Simulation summary

formula  space group  system  functional  remark  result
benitoite-type BaSi4O9  -  point defect K(Ba)  r²SCAN with HSE06 band edges  further charges may be stable  number of unpaired spins in charge state 0 1; number of unpaired spins in charge state -1 0.00
La3CuGeSe7  P63  point defect Mg(La)  r²SCAN+rVV10 with HSE06 band edges  further charges may be stable  number of unpaired spins in charge state 0 1; number of unpaired spins in charge state -1 0.00
Ag2GaBS4  I-4  point defect Vac(Ga)  r²SCAN with HSE06 band edges  further charges may be stable  number of unpaired spins in charge state +1 0.00; number of unpaired spins in charge state 0 1; number of unpaired spins in charge state -1 0.00; number of unpaired spins in charge state -3 0.00
double perovskite Sr2ZnMoO6  I4/m  point defect H(i)  r²SCAN with HSE06 band edges  further charges may be stable  number of unpaired spins in charge state +1 0.00; number of unpaired spins in charge state 0 1
CaTiTeO6  P312  point defect Vac(Te)  r²SCAN with HSE06 band edges  -  number of unpaired spins in charge state +2 0.00; number of unpaired spins in charge state 0 0.00; number of unpaired spins in charge state -1 1; number of unpaired spins in charge state -2 0.00; number of unpaired spins in charge state -3 1; number of unpaired spins in charge state -4 0.00
CaCo2O4  Pnma  point defect Ca(Co), site 4c at 0.06 0.25 0.39  r²SCAN with HSE06 band edges  further charges may be stable  number of unpaired spins in charge state 0 1; number of unpaired spins in charge state -1 0.00
CoSbS3  Pnma  point defect H(i)  r²SCAN with HSE06 band edges  -  number of unpaired spins in charge state +1 0.00; number of unpaired spins in charge state 0 1
ZnAs2  P43212  point defect Ge(As), site 8b at 0.17 0.69 0.45  r²SCAN with HSE06 band edges  further charges may be stable  number of unpaired spins in charge state 0 1; number of unpaired spins in charge state -1 0.00
HP2-SiS2  P21/c  point defect Mn(Si), site 4e at 0.2 0.13 0.66  r²SCAN with HSE06 band edges  further charges may be stable  number of unpaired spins in charge state +1 2; number of unpaired spins in charge state 0 3; number of unpaired spins in charge state -1 4; number of unpaired spins in charge state -2 5
BaNiO2  Cmcm  point defect O(i)  r²SCAN with HSE06 band edges  -  number of unpaired spins in charge state -1 3; number of unpaired spins in charge state -2 2
rutile (TiO2)  -  vanadium on the Ti site  r²SCAN with HSE06 band edges  -  number of unpaired spins in charge state +1 0.00; number of unpaired spins in charge state 0 1; number of unpaired spins in charge state -1 2; number of unpaired spins in charge state -2 3
K3VO3S  P21/m  point defect S(i)  r²SCAN with HSE06 band edges  -  number of unpaired spins in charge state +2 0.00; number of unpaired spins in charge state +1 1; number of unpaired spins in charge state 0 0.00; number of unpaired spins in charge state -1 1; number of unpaired spins in charge state -2 0.00